Simulation summary

| Compound | Space group | System | Method | Remark | Result | observed |
|---|---|---|---|---|---|---|
| Ti4Se3Te5 | Pm | - | LDA | - | N(E) within ~0.4 eV of EF 0.456 states/eV per atom | - |
| GeSb2Se2Te2 | Imm2, no. 44 | - | PET-OMAD-S (machine-learned potential) | - | enthalpy of formation -0.1 eV atom⁻¹ | - |
| ordered Sn0.2Si0.3Ge0.5 | C2, no. 5 | - | PET-OMat-S (machine-learned potential) | - | shear modulus (VRH average) 41.01 GPa; Hill-averaged Young's modulus 99.69 GPa | - |
| SnPBr | P3m1, no. 156 | - | LDA | without LO-TO splitting | top zone-centre optical mode 313 cm⁻¹ | - |
| ordered PdGe0.5Si0.5 | P2_1, no. 4 | - | SevenNet-l3i5 (machine-learned potential) | doubtful: it relaxed to a cell whose proportions differ from the given one's by over 8% | enthalpy of formation -0.4 eV atom⁻¹ | - |
| Zr2CN | P4/mmm, no. 123 | - | r2SCAN+SOC | doubtful: it includes the strain energy of another functional's geometry | enthalpy of formation -1.6 eV atom⁻¹ | - |
| TiWN2 | R-3m, no. 166 | pressure: 6 GPa | LDA | - | N(E) within ~0.2 eV of EF 0.494 states/eV per atom; mean Fermi velocity ⟨vF⟩ 6.436 10⁵ m/s | - |
| zinc-blende GaAs | F-43m | - | PET-OMat-S (machine-learned potential) | - | bulk elastic modulus 59 GPa | bulk modulus = 78.4 GPa (zincblende) |
| spinel zirconium(IV) nitride | - | - | GLLB-SC | - | me* 0.37 m₀ | - |
| ScGa2AlO6 | R3, no. 146 | - | GLLB-SC | - | computed band gap Eg 6.5 eV | - |
| ordered Hg0.5Zn0.5S | P6_3mc, no. 186 | - | LDA | doubtful: it includes the strain energy of another functional's geometry | enthalpy of formation -0.5 eV atom⁻¹ | - |
| fcc yttrium trihydride | - | +2.4% equibiaxial strain in (001) | AM05 | - | computed band gap Eg 0.0 eV | unstrained YH3 (hexagonal, P-3c1): optical gap = 2.63 eV |
| TiTaO4 | I-4m2, no. 119 | uniaxial strain ∥ [100]: -2% | revPBE | - | total magnetic moment per atom 0.1 Bohr magnetons per atom | - |
| PtCoO2 delafossite | - | - | LDA | doubtful | N(E) within ~0.2 eV of EF 0.157 states/eV per atom; mean Fermi velocity ⟨vF⟩ 6.621 10⁵ m/s | - |
| AsI3 (arsenic triiodide) | - | freestanding sheet, both in-plane lattice constants changed by +0.5% | PBEsol | - | ionization energy 6.2 eV | - |
| HfSiO4 (hafnium silicate) | P2, no. 3 | uniaxial strain ∥ [010]: -0.75% | PBE | - | me* 0.58 m₀ | - |